Simulation summary

Sc-substituted wurtzite GaN (16.7% cation-site substitution), (0001) film, biaxial strain ε = -1%, one Ga₄₀Sc₈N₄₈ quasirandom cell, no domain walls; DFT (LDA) (remark: not checked against measurements); e33 piezoelectric coefficient 1.01 C/m²; e31 piezoelectric coefficient -0.58 C/m²; e15 piezoelectric coefficient -0.36 C/m²; e31,eff of a substrate-clamped thin film -0.96 C/m²
polar orthorhombic (Pca21) ZrO2 with Se on 6.25% of the anion sites, fully relaxed Zr₃₂O₆₀Se₄ supercell, single-domain, x_1 along the long axis and x_3 along P, with P referenced to fluorite; hybrid DFT (HSE06) (remark: not checked against measurements); e33 piezoelectric coefficient -2.08 C/m²; e31 piezoelectric coefficient -2.12 C/m²; e32 piezoelectric coefficient -1.51 C/m²; e15 piezoelectric coefficient -0.30 C/m²; e24 piezoelectric coefficient 0.22 C/m²